| crystal | space group | theory | imaginary part of the interband dielectric function at 3 eV | imaginary part of the interband dielectric function at 5 eV |
|---|---|---|---|---|
| tetragonal ScMg2CSb | P4/mmm | r²SCAN | 14 | 9.0 |
| Sc2Se | Cmcm | r²SCAN | 7.0 | 6.5 |